Calculated properties

PBEsol run on hydroxyl-terminated α-Al2O3(0001) (15.3 μ-OH/nm²), band of the bend of OH bonded to two Al and Ru (the 2nd highest in wavenumber of 3 such; one mode per cell) at the reacting site after the step O-H* + Ru(EtCp)2 → O-Ru(EtCp)* + EtCpH, simulation cell of 1.4 nm² (remark: such values missed their lab check in r2SCAN+rVV10; the product may have lower forms) finished: harmonic wavenumber = 1022 cm-1
ωB97M-V/C-PCM//B3LYP-D4 run on water attack facilitated by NH3(aq) on the SiN_x model cluster Si(OH)3-NHSi(OH)3 with rupture of the Si–N bond, explicit solvation by 3 further H2O, 1 mol dm⁻³ etchant, by an associative mechanism (remark: this method missed its lab check; ωB97M-V's Si-N barriers are far below those from measured etch rates) finished: Gibbs energy barrier at 25 °C (largest rise from the reactants or any minimum reached first) = 67.6 kJ/mol, log10 of the Eyring rate per bond in s⁻¹ (25 °C, 1 mol/L of etchant) = 1.0
r²SCAN molecular dynamics run on SiO2(101) (α-cristobalite) with single silanols at 4.9 nm⁻², one impact of a neutral 25 eV Ar atom, incident along the normal, aimed at a point 0.1 Å from the highest Si atom, on a line that passes 0.87 Å from O at the top and 1.68 Å from H 0.1 Å above the top, slab at 0 K, depths below the host's highest atom, negative above it (remark: the total energy wasn't well conserved; one trajectory, not a mean) finished: kinetic energy of the slab (at 297.5 fs) = 5.19 eV
r2SCAN run on interstitial H in non-crystalline In-Ge oxide of metal ratio In:Ge = 5:1, realization no. 5 of the 155-atom cell, electron chemical potential at the CBM, atomic reference ½H2 (remark: a learned potential made the glass; not checked against measurements) finished: formation energy at the most stable site (charge +1) = -1.62 eV, formation energy at the most stable site (charge -1, counting only the hydride at -1) = 1.20 eV
PBEsol on HSE06 geometries run on β-Ga2O3, niobium-on-gallium substitution, charge +1, spin 1/2, on the Ga site with 6 O at a mean 2.00 Å, about Cs symmetry, nucleus: Nb with 6 O at 1.97 to 2.14 Å, part of the defect and with the most spin finished: net spin on the atom (in its Voronoi cell) = 0.701 electrons
binary-encounter-Bethe (BEB) theory on G0W0 levels//ωB97X-D3(BJ) run on gaseous Al(OEt), name: ethoxoaluminium (remark: this method missed its lab check) finished: peak total electron-impact ionization cross section = 11.1 Å²
B3LYP-D4/C-PCM run on the aqueous cleavage of the Si-Si bond of SiH2(SiH3)-SiH3 (a cluster model of silicon) by OH⁻, 4 further explicit waters, etchant at 1 mol/L, associative path (remark: this method missed its lab check) finished: Gibbs energy rise at 25 °C (between the two points that set ωB97M-V's barrier) = 74.4 kJ/mol
r2SCAN run on Ta2C in P-3m1, Zn migration by the vacancy mechanism, on Ta's site, paired with a vacancy of Ta finished: magnetic moment of Zn (in the lowest state) = 0 μB, relaxation volume (in the lowest state) = -3.0 Å³, shortest Zn-C distance (in the lowest state) = 2.30 Å, shortest Zn-Ta distance (in the lowest state) = 2.86 Å
PBE0-D3(BJ)/SMD//B3LYP-D4 run on the aqueous oxidation of the Ge-Si bond of GeH2(SiH3)-SiH3 (a cluster model of SiGe) by H2O2, 4 further explicit waters, etchant at 1 mol/L, multistep oxidation (remark: this method missed its lab check) finished: Gibbs energy of the reactant complex relative to the separated reactants (25 °C) = 26.6 kJ/mol, Gibbs energy of the intermediate relative to the separated reactants (with the bond whole, 25 °C) = 96.5 kJ/mol, Gibbs energy of the second transition state relative to the separated reactants (Ge-O forms, Ge-Si breaks, O-O breaks and H transfer, 25 °C) = 107.2 kJ/mol, Gibbs energy of the product complex relative to the separated reactants (25 °C) = -378.7 kJ/mol
harmonic transition-state theory on RPBE//rev-vdW-DF2 run on bond scission in SiBrCH3* yielding SiCH3* + Br* on Si-terminated HfSi(210) (axes chosen so that b < c < a) (remark: only an estimate, as no saddle converged) finished: log10 of the forward rate constant in s⁻¹ (200 °C) = 12.1, log10 of the forward rate constant in s⁻¹ (300 °C) = 12.2, log10 of the forward rate constant in s⁻¹ (400 °C) = 12.3, log10 of the backward rate constant in s⁻¹ (300 °C, per site at unit coverages) = 12.3
ωB97X-D3(BJ) run on gaseous P(SiMe3)Cl2⁻, doublet, anion of: dichloro(trimethylsilyl)phosphine finished: P-Si distance = 2.249 Å, P-Cl distance (center to ligand) = 2.357 Å, Cl-P-Cl angle = 152 degrees, Cl-P-Si angle = 88 degrees
TASK on r²SCAN geometries run on Si-substituted BAs (F-43m, 1.56% Si occupancy on the B site, 5.7×10²⁰ cm⁻³), neutral dopants arranged periodically, fixed undoped r2SCAN cell, without spin-orbit interaction (remark: not checked against measurements) finished: shift of the valence band edge on doping (aligned at the host's cores) = -0.026 eV, spectral weight kept by the valence band edge = 100 %, share of the valence band edge on Si = 0.5 %, shift of the conduction band edge on doping (aligned at the host's cores) = -0.075 eV, spectral weight kept by the conduction band edge = 99 %, share of the conduction band edge on Si = 2.7 %
LAK on r²SCAN geometries run on amorphous In-Ga-Zn oxide (In:Ga:Zn = 5:1:6), Zn atom (bonded to 4 O; 2.24 Å from the defect) at an O vacancy with one H 2.7 Å away (charge -1; as H on metal; the missing O was bonded to 1 In and 3 Zn; the metals nearest to the vacant site are Zn at 1.6 Å, Zn at 1.8 Å, In at 2.0 Å, Zn at 2.2 Å and Zn at 3.1 Å) (remark: such values missed their lab check; a learned potential made the glass; it may ionize in a larger cell; metals trap two of the electrons, and in HSE06 such forms are almost never as stable as charge +1) finished: quadrupole coupling C_Q of ⁶⁷Zn = -28.8 MHz
HSE06 run on 4H-SiC, fluorine at an interstitial site adjacent to a vanadium-on-silicon substitution, 4H polytype, charge +1, spin 1/2, on the quasi-cubic site of Si, about C1 symmetry, nucleus: F with 1 C at 1.44 Å and 1 V at 1.85 Å, part of the defect, 1.85 Å from the atom with the most spin (remark: in a test radical the isotropic part was over 25% off the all-electron value) finished: principal ¹⁹F hyperfine value (smallest in size) = 0.85 MHz, principal ¹⁹F hyperfine value (middle in size) = -20.5 MHz, principal ¹⁹F hyperfine value (largest in size) = 28.7 MHz, core-polarization part of the isotropic ¹⁹F hyperfine coupling = -3.25 MHz
r2SCAN run on diffusion of the pair of substitutional Ta and a vacancy on Si sites along the (112)[1-10] symmetric tilt grain boundary in C11b MoSi2 (remark: not checked against measurements) finished: segregation energy from the same defect in bulk MoSi2 (negative if bound) = -2.76 eV
HSE06 run on rutile SnO2 in P42/mnm, Zn on Sn's site, charge +1, spin 3/2, about Cs symmetry, nucleus: Sn with 6 O at 2.06 to 2.09 Å, 4.24 Å from the atom with the most spin, mean of 2 alike (remark: a lower, rearranged state exists; the isotropic part lacks core polarization) finished: principal ¹¹⁹Sn hyperfine value (smallest in size) = 6.95 MHz, principal ¹¹⁹Sn hyperfine value (middle in size) = 8.15 MHz, principal ¹¹⁹Sn hyperfine value (largest in size) = 8.18 MHz